Simulation summary

formula; symmetry; case; method; remark; result; lab value
LaRuCrSi2; I-4m2; -; LDA; -; "near-Fermi-level density of states (DOS, window half-width ≈ 0.2 eV) 0.516 states/eV per atom; spin polarisation near the Fermi level 32.22 %; largest on-site spin moment 1.881 μ_B; E_MCA (positive: easy axis, negative: easy plane) 0.014 meV atom⁻¹; K_MCA (> 0 for an easy axis) 0.130 MJ/m³; orbital magnetic moment of the most magnetic element 0.017 μ_B"; -
Ni2MoTe6; C2/m, no. 12; -; r2SCAN+rVV10; not the ground state; volume per atom 24.7 Å³ per atom; -
Sc2C; P-3m1; at 8 GPa; LDA; -; calculated bandgap 0.00 eV; -
ZrHfPd2Si4; Pm, no. 6; -; WC; -; near-Fermi-level density of states (DOS, window half-width ≈ 0.2 eV) 0.372 states/eV per atom; -
Sn3PbTe4; Pm-3m, no. 221; P = 1.5 GPa; SCAN; -; volume per atom 31.4 Å³ per atom; -
Cu3Mo13; Amm2, no. 38; +2.25% shear deformation between [100] and [001]; HSE06; -; calculated bandgap 0.00 eV; -
15R-ZnS; -; under biaxial strain of +4.5% in the (0001) plane, other dimensions fixed; PBEsol; -; me* 0.15 m_e; unstrained ZnS (hexagonal (C6v)): electron mass = 0.28 m_e (single crystal)
BaSrSnO4; Cmc21; -; TASK; -; calculated lowest direct bandgap 4.490 eV; -
SnNi5; P-62m, no. 189; -; PET-OMat-S (machine-learned potential); -; "elastic tensor component C44 51.65 GPa; ν_VRH 0.352; polycrystalline longitudinal sound velocity 5.180 km/s; shear sound speed (polycrystalline) 2.473 km/s; θD from the mean sound velocity 359.7 K"; -
Pb3HgS4; Pmm2, no. 25; -; HSE06; -; calculated bandgap 0.29 eV; -
Li2MnCl4; I-42m; spins parallel; revM06; -; largest on-site spin moment 4.556 μ_B; -
CeFeSi2; Cmcm, no. 63; -; r2SCAN; -; formation enthalpy -0.49 eV atom⁻¹; -